Simulation summary

formula; space group; functional; result; measured
selenium; C2/m; r2SCAN+rVV10; "calculated hydrostatic deformation potential of the lowest direct gap (dE/d ln V) 4.93 eV; B 16.3 GPa"; Se (P3121): bulk modulus = 8.3 GPa (298 K)
MgNi₂O₄; C2/m; r2SCAN+U; "calculated hydrostatic deformation potential of the lowest direct gap (dE/d ln V) 0.87 eV; d(log moment)/d(log volume) 0.49; B 181 GPa"; -
CuIrF₆; C2/c; DFT (r2SCAN); "calculated hydrostatic deformation potential of the lowest direct gap (dE/d ln V) 2.38 eV; d(log moment)/d(log volume) 0.01; B 45.7 GPa"; -
C₅H₆N₂O₂S; P-1; r2SCAN+rVV10; "calculated hydrostatic deformation potential of the lowest direct gap (dE/d ln V) 1.94 eV; B 13.3 GPa"; -